DFT-PBEsol gives La₃LuTe₂SeS (Pm) an atomic volume of 27.6 Å3/atom. hybrid DFT (HSE06) gives Al₂B₂P₃Sb (R3m) a calculated Eg of 1.24 eV. HISS gives the Ti_Co defect in L12 CoPt₃ (25% Ti-doped) a mean density of states in a window of roughly ±0.4 eV centred on EF of 0.399 states/eV per atom, a spin polarisation in the vicinity of the Fermi level of 0.32 %, a total spin magnetic moment of the cell of 11.36 μ_B and a largest local magnetic moment (spin contribution) of 2.579 μ_B. DFT (r2SCAN) predicts that the Lu_Mn defect in L21 MnCo₂Ge (1 out of 8) has a substitution energy E_sub of 0.60 eV.